Calculated properties

Compound	Symmetry	Case	Functional	Remark	Result	experiment
rhombohedral ordered Cd0.6Zn0.4Se0.4Te0.6	R3m	-	Stillinger-Weber (force field)	-	elastic constant C44 22.07 GPa; Poisson's ratio νH in the Hill approximation 0.296; longitudinal acoustic velocity (polycrystalline average) 3.789 km s⁻¹; polycrystalline shear wave velocity 2.040 km s⁻¹; elastic Debye temperature θD 220.3 K	-
tetragonal W2RuCu	P4/mmm	-	DFT (LDA)	-	electronic DOS in a window of about ±0.2 eV centered on the Fermi energy 0.595 states/eV per atom; mean Fermi speed 4.811 10⁵ m/s	-
tetragonal dimagnesium silicate	I4/mmm	-	TM	-	theoretical minimum vertical band gap 4.470 eV	Mg2SiO4 (forsterite, olivine, Pnma): band gap = 8.8 eV (approximate)
hexagonal CdSnSeTe	P6_3mc	-	LC-ωPBE	-	theoretical energy gap 4.58 eV	-
trigonal Ga3Al5N7P	P3m1	-	PET-OMAD-S (machine-learned potential)	without LO-TO splitting	highest phonon wavenumber at q = 0 (without LO–TO splitting) 779 cm⁻¹	-
tetragonal Sn4CdS4Te	I4/m	-	DFT (r2SCAN)	-	ΔEf -0.40 eV/atom	-
tetragonal Pb2ZrO4	I4/mmm	-	LAK	-	theoretical energy gap 2.39 eV	-
orthorhombic trilead tetraoxide	Pbam	-	DFT-PBEsol	-	electron effective mass 0.57 m_0	-
CsAuHgTe2	Cmme	-	MGGAC	-	electron effective mass 0.48 m_0	-
tetragonal Hf2CrNi	P4/mmm	in the Hf2CrPt lattice	vdW-DF-C09	doubtful	net magnetic moment μ 0.27 μB/atom	-
monoclinic ordered NiSe1.5S0.5	C2/m	ordered C2/m structure with 33% unlike-atom pairs	MACE-MPA-0 (machine-learned potential)	doubtful: it includes the strain energy of another functional's geometry	energy relative to the C2/m ordering with 42% unlike pairs -0.889 meV atom⁻¹	-
monoclinic C4H12Br4CuN2	C2/c	P = 12 GPa	r2SCAN+D4	-	net magnetic moment μ 0.04 μB/atom	-